Calculations on a surface Ru atom (bonded to 9 Ru, and to Ti of the adsorbate; level with the adsorbate-free surface's top heavy atom) beside intact adsorbed TiI4 on clean (0001) surface of ruthenium (adsorbed at an areal density of 0.99/nm²) with RPBE ΔSCF on r2SCAN+rVV10 geometries (remark: its lab check passed, but had no case like this; partly dissociated, with a bond stretched by over 18%; at best metastable, as a reacted form is lower) yield a binding energy of the Ru 3d5/2 photoemission line (zero at the Fermi level, calibrated using one measured line) of 279.66 eV and a Ru 3d5/2 binding energy shift relative to the substrate peak of -0.34 eV.